Computed values

RPBE//rev-vdW-DF2 run on NH2NH on MeCp-covered Ir(211) (MeCp coverage 1.6 nm⁻²), slab area 1.82 × 10⁻¹⁴ cm² per cell (remark: the same calculation in rev-vdW-DF2 missed its lab check on clean surfaces) finished: energy of formation from NH3(g) and H2(g) = 1.27 eV
r2SCAN+rVV10//rev-vdW-DF2 run on TaCp2N adsorbed on N-terminated ε-TaN(10-11) (remark: the same calculation in rev-vdW-DF2 missed its lab check; an adsorbate's ring lies on the surface, and has nearly left its metal) finished: formation energy ΔEf with respect to solid tantalum and gaseous CH4, NH3 and H2 = 8.00 eV
optB88-vdW//rev-vdW-DF2 run on single-atom O adsorbate on the Rh(100) facet (remark: the same calculation in rev-vdW-DF2 missed its lab check) finished: energy of formation from H2O(g) and H2(g) = 0.19 eV
HSE06 run on oxygen vacancy near the interface between Al2O3 and Ga-terminated GaAs(001), 5.9 Å into the amorphous Al2O3 from interface 2, the lower cation-terminated (001) face of GaAs against Al2O3, at a site bonded to 3 Al, Fermi level at the VBM of GaAs, against O2 molecules (remark: one site in one model; not checked against measurements) finished: ΔHf (q = +1) = 5.30 eV, ΔHf (q = 0) = 6.17 eV